{"formula": "BaSrAu₂P₂", "sg": "P3̄m1", "xc": "vdW-DF2", "lowest ω_opt(Γ) (< 0 if imaginary) [cm⁻¹]": 46.94}
{"formula": "NbW2Mo9", "sg": "Immm", "case": "-1.5% biaxial strain in the (010) plane", "xc": "GGA-PBEsol", "lowest ω_opt(Γ) (< 0 if imaginary) [cm⁻¹]": 137.9}
{"formula": "VPt₂S₆", "sg": "C2/m", "xc": "r²SCAN+D3(BJ)", "density ρ [g cm⁻³]": 6.060, "⟨dNN⟩ [Å]": 2.383, "unit cell dimension a [Å]": 11.39, "lattice parameter b [Å]": 3.458, "unit cell dimension c [Å]": 9.768, "conventional unit-cell parameter β [degrees]": 115.5}
{"formula": "MgLaScCd", "sg": "F4̄3m", "xc": "GGA-PBEsol", "average volume per atom [A^3/atom]": 25.6}
{"formula": "LaYSe₃", "sg": "Pnma", "xc": "r²SCAN", "average volume per atom [A^3/atom]": 28.6}
{"formula": "SrCaGe₂Se₄", "sg": "P2/m", "case": "+1.2% (001) biaxial strain", "xc": "WC", "calculated VBM–CBM gap [eV]": 1.23}
{"formula": "HfVGa", "sg": "P4/nmm", "xc": "PET-OMat-S (machine-learned potential)", "average volume per atom [A^3/atom]": 17.0}
{"formula": "V₃W₂Al", "sg": "P4/mmm", "xc": "PET-OMat-S (machine-learned potential)", "c44 [GPa]": 68.06, "Hill-averaged Poisson ratio": 0.324, "longitudinal acoustic velocity (polycrystalline average) [km/s]": 5.312, "vt (polycrystal) [km/s]": 2.708, "θD from the mean sound velocity [K]": 369.1}
{"formula": "ordered Cd₀.₅Hg₀.₅S", "sg": "R3m", "xc": "mBJ", "calculated Eg (direct) [eV]": 1.278}
{"formula": "CdInPS", "sg": "R3m", "xc": "PET-OMAD-S (machine-learned potential)", "B0 [GPa]": 60}
{"formula": "Mg₂Zn₄Se₃S₂Te", "sg": "P1", "xc": "HSE", "mh* (harmonic average over directions) [m0]": 0.411, "G_Hill [GPa]": 23.93, "modulus of elasticity (Hill average) [GPa]": 63.10, "highest Gamma-point phonon wavenumber of the calculated cell [cm⁻¹]": 341.2, "ΔH_mix relative to Mg₂Zn₄S₅Te (P3) and Mg₂Zn₄Se₅Te (P3) [meV/atom]": 6.277, "Hill-averaged Poisson ratio": 0.318}
{"formula": "AsSeCl", "sg": "P3m1", "case": "+1.5% (0001) biaxial strain", "xc": "HSE06+D3", "remark": "without LO-TO splitting", "highest Γ-point phonon frequency [cm⁻¹]": 280}
{"formula": "In₂AlGaTe₄", "sg": "I4̄2m", "xc": "HISS", "remark": "without LO-TO splitting", "highest Γ-point phonon frequency [cm⁻¹]": 329}
{"formula": "LiAg2Al", "sg": "Fm-3m", "xc": "GGA-PBEsol", "near-Fermi-level density of states (DOS, window half-width ≈ 0.2 eV) [states/eV per atom]": 0.268, "avg. Fermi velocity vF [10⁵ m/s]": 12.21, "intraband plasma frequency ωp (isotropic average) [eV]": 8.425, "⟨ρλ⟩ (orientational average) [10⁻¹⁶ Ω m²]": 8.644}
{"formula": "Ga₂AlAs₃", "sg": "C222", "xc": "DD-RSH-CAM", "calculated VBM–CBM gap [eV]": 1.82}
{"formula": "Sc₂MnNiAu₈", "sg": "I4/mmm", "xc": "PET-OMat-S (machine-learned potential)", "average volume per atom [A^3/atom]": 17.6}